three-coordinate fluorine with a neighboring titanium atom in HfO$_2$ at a relative chemical potential Δμ(O) of −4 eV
functional: VASP (HSE06 single points, Freysoldt)
thermal trap depth of the first electron: 2.46 eV
relaxation energy of the first added electron: 0.890 eV
binding energy: 0.0344 eV